r²SCAN predicts that Ta$_{\mathrm{i}}$ in baddeleyite-type HfO$_{2}$ (spin state with total moment 0 μB for defect charge +1 and 1 μB for defect charge 0) (remark: the host also self-traps holes; such values missed their lab check) has a luminescence band width at 0 K for capture of a hole by the defect with charge 0 of 0.38 eV.